Calculated properties

When gaseous PH2Me (name: methylphosphine) is calculated with binary-encounter-Bethe (BEB) theory on G0W0 levels//ωB97X-D3(BJ) (remark: this method missed its lab check), the peak total electron-impact ionisation cross-section is 7.88 Å². We ran PBEsol on a single Co adatom on Ti(0001) under 3% of biaxial compression (remark: the program warned about an electronic state; functionals disagree on its spin; the clean slab's structure differs between functionals) and found that its shortest adatom–Ti bond length at the saddle point of the hop with the lowest activation energy is 2.15 Å, its height above the topmost atom of the clean surface at the saddle point of the lowest-barrier hop is 1.19 Å and its magnitude of the Hirshfeld atomic spin population N↑ − N↓ of the adatom at the easiest hop's saddle point is 0.01 μ_B. When the etch step (*Ge)(*GeH)2GeH + CF2(g) → (*Ge)(*GeH)GeH-CF2-*GeH (CF2 inserting into the Ge-Ge chain bond) on hydrogen-terminated germanium (110) with one Ge-H bond per top-layer atom (in-plane cell area of 1.36 nm²) is calculated with HSE06-D3(BJ)//r2SCAN+rVV10 (remark: not checked against measurements), the ΔE<sub>ads</sub> prior to reaction (< 0 when bound) is -0.14 eV and the E(product) − E(separated reactants) is -1.22 eV. When polar orthorhombic (Pca21) Hf0.5Zr0.5O2 with Al on 3.12% of the cation sites, Gd on 3.12% of the cation sites and compensating vacancies on 1.56% of the O sites (stress-free, one quasi-random Hf15Zr15AlGdO63 cell, uniform polarization reversal with the polar and spacer layers swapping roles) is calculated with r2SCAN+rVV10 (remark: not checked against measurements; the band's highest image may be no saddle; another path to the same state is lower), the activation barrier for ferroelectric switching is 89.7 meV per formula unit. We ran optB88-vdW//rev-vdW-DF2 on atomic Cl adsorbed on Al/Ir-terminated IrAl(110) precovered with 3.9 I per nm² (1.02 nm² cell) (remark: the same calculation in rev-vdW-DF2 missed its lab check on clean surfaces) and found that its binding energy to the surface (negative if bound) is -2.98 eV and its adsorption energy difference from the bare surface (positive if weaker) is 0.28 eV. When the gas-phase dissociative ionization e⁻ + Cr(CO)5(CNMe) → Cr(CO)4(CNMe) + CO⁺ + 2 e⁻ (CNMe: methyl isocyanide) is calculated with B2GP-PLYP-D3(BJ)//ωB97X-D3(BJ) (remark: this method's mean absolute error is over its lab check's limit), the 0 K thermochemical threshold energy is 16.03 eV. When a C atom (bonded to 3 H and Al; C-Al 1.97 Å) of intact adsorbed AlMe2Cl on bare (110) face of GaAs (surface coverage 0.74 nm⁻²) is calculated with HSE06 ΔSCF on r2SCAN+rVV10 geometries (remark: its lab check passed, but had no case like this), the C 1s core-level binding energy (CLBE, from the surface's pre-adsorption vacuum level, aligned to one measured peak) is 288.18 eV. We ran HSE06 on r2SCAN+rVV10 geometries on perovskite SrHfO3 with 1 Cd for Sr in 8 formula units (stress-free, space group P-4m2) (remark: not checked against measurements) and found that its calculated electronic band gap is 5.70 eV. When the reaction Al(CH3)2Cl* → Al(CH3)Cl* + CH3* on Al-terminated θ-CuAl2(001) precovered with 1.1 iPr-amd per nm² (1.83 nm² cell, iPr-amd: N,N'-diisopropylacetamidinate) is calculated with rev-vdW-DF2 (remark: this method missed its lab check on clean surfaces' barriers), the activation barrier relative to the adsorbed reactant is 0.47 eV and the transition-state energy referenced to the vapor-phase reactant is -0.89 eV. We ran ωB97M-V//r2SCAN+rVV10 on the ligand transfer F* + SiF2Cl2 → Cl* + SiF3Cl, which hands Cl to a top Li atom (originally bonded to 5 F) on LiF(100) facet (cell area 1.18 nm²) (remark: not checked against measurements) and found that its ΔE<sub>ads</sub> before reaction (negative if bound) is -0.40 eV, its E<sub>rxn</sub>, isolated reactants to isolated products is -0.29 eV, its ΔE<sub>rxn</sub> (separated reactants → adsorbed products, before desorption) is -0.57 eV and its product desorption energy is 0.29 eV. We ran HSE06-D3//r2SCAN+rVV10 on ZnEt2 adsorbed on fluorinated bixbyite Y2O3(111), with 9.3 F per nm² (non-dissociative adsorption, θ = 0.52 nm⁻²) (remark: not checked against measurements; one of several forms of this termination) and found that its ΔE<sub>ads</sub> (negative means binding) is -1.07 eV. When the recoil ejection of GeH from the surface of Si0.5Ge0.5(100)-(2×1), with one H on each dimer atom (kick along the outward normal to the group GeH as a whole, which has 3 Ge-Si bonds to the surface and whose Ge lies 1.49 Å below the highest atom, 1.22 nm² cell at 0 K) is calculated with RPBE on r2SCAN geometries (remark: not checked against measurements), the E<sub>removal</sub> (neutral GeH to infinite separation, unrelaxed) is 5.64 eV. We ran RPBE//rev-vdW-DF2 on the reaction Al(CH3)3* → Al(CH3)2* + CH3* on Al/Co-terminated CoAl(110) precovered with 6.6 CO per nm² (0.91 nm² cell) (remark: an adsorbed state may be short-lived; the layer rearranges into a higher form than its reference, and a lower one may exist; no saddle, as the path falls straight to the products; DFT didn't follow the whole path; the reactant is unbound in this method, so this means little) and found that its maximum energy along the proposed reaction path, relative to the adsorbed reactant is 0.61 eV. We ran rev-vdW-DF2 on Al(CH<sub>3</sub>)Cl<sub>2</sub>(ads) on Rh(100) (remark: some starts fell apart, so it may be short-lived) and found that its ΔE<sub>ZPE</sub>,ads is 0.01 eV, its q<sub>Bader</sub>(ads) is 0.23 e, its Δφ on adsorption at 1.16 nm² per adsorbate is -0.15 eV and its highest-frequency harmonic mode of the adsorbate is 3024 cm^-1. When splitting of AlH<sub>3</sub>(N(CH<sub>3</sub>)<sub>3</sub>)* into AlH<sub>3</sub>* and N(CH<sub>3</sub>)<sub>3</sub>* on the Mo(110) surface precovered with 14.3 Al per nm² (A = 1.12 nm²) is calculated with optB88-vdW//rev-vdW-DF2 (remark: the same calculation in rev-vdW-DF2 missed its lab check on clean surfaces' barriers; the clean surface was searched harder than the layer), the ΔE<sub>TS</sub> relative to the clean surface (gas-phase reference for both) is 1.02 eV. We ran LDA on polar orthorhombic (Pca21) ZrO2 with Ca on 3.12% of the cation sites and W on 3.12% of the cation sites (stress-free, one quasi-random Zr30CaWO64 cell) (remark: not checked against measurements) and found that its isotropic aggregate bulk modulus, (K<sub>V</sub> + K<sub>R</sub>)/2 is 215 GPa and its shear modulus (Voigt–Reuss–Hill average) is 106 GPa.